Computed values

At the r²SCAN level, Sc3AuZn2N (scandium gold zinc nitride) (space group Fd-3m) shows a net spin moment of 0.0 μB per atom.
At the HSEsol level, In8Au7SbSe16 (space group Pm) shows a net spin moment of 0.0 μB per atom.